DFT results

PBEsol0 run on cubic zinc monosulfide finished: theoretical VBM–CBM gap = 3.77 eV [experiment: band gap = 3.6 eV (sphalerite)]
r2SCAN+rVV10 run on beta-manganese(IV) oxide (P42/mnm) finished: theoretical direct band gap = 0.288 eV [experiment: band gap = 0.26 eV (β)]
DFT-PBEsol run on HgZnS2 (P3m1), -0.5% biaxial strain in the (10-10) plane finished: theoretical VBM–CBM gap = 0.39 eV
EAM (force field) run on AuAg (Pm) finished: volume per atom = 16.8 Å3/atom
hybrid DFT (HSE06) run on aluminium nitride (AlN), -0.75% uniaxial strain along [11-20] finished: theoretical direct band gap = 5.612 eV [experiment: unstrained AlN (wurtzite, P63mc): band gap = 6.2 eV (300 K, direct)]
PET-MAD-S 1.6+D3(BJ) (machine-learned potential) run on YSc2InN4 (Cccm) finished: formation energy = -1.64 eV atom⁻¹
DFT-PBEsol run on IrPt2NiAl4 (Pmm2) finished: density of states N(E) averaged over approximately EF ± 0.2 eV = 0.357 states/eV per atom
LDA (VWN) run on TaMoS2Se2 (P3m1), at 6 GPa finished: theoretical VBM–CBM gap = 0.00 eV
DFT-PBEsol run on Al4AsSb3 (I-42m), -2.4% biaxial strain in the (001) plane finished: strain along the (001) plane normal = 2.384 %
SevenNet-l3i5 (machine-learned potential) run on In4PO4Cl (C2/m) finished: compression modulus = 67 GPa
optB86b-vdW run on Fe3Co4Ni5 (Pmmm) finished: magnetization M = 1.47 Bohr magnetons per atom
PET-OMat-S (machine-learned potential) run on Hf2Zr2C3N (R-3m), +0.8% biaxial strain in the (10-10) plane finished: volume per atom = 12.7 Å3/atom
PET-OMAD-S+D3(BJ) (machine-learned potential) run on InAlPAs (R3m), +1% biaxial strain in the (0001) plane finished: volume per atom = 23.7 Å3/atom
PET-OMAD-S (machine-learned potential) run on Mg2ZrTiS6 (R3) finished: lowest optical phonon frequency at Γ (imaginary shown as negative) = 92.62 cm⁻¹
PET-OMAD-S (machine-learned potential) run on Al5B2As7 (R3m) finished: C44 = 36.72 GPa, ν (Hill average) = 0.273, Vickers hardness (empirical model) = 6.244 GPa, longitudinal acoustic velocity (polycrystalline average) = 5.766 km s⁻¹, aggregate shear-wave velocity VS = 3.221 km s⁻¹, Debye temperature from elastic wave velocities = 391.6 K
DFT-PBEsol run on CuFeP2O7 (C2) finished: magnetization M = 0.45 Bohr magnetons per atom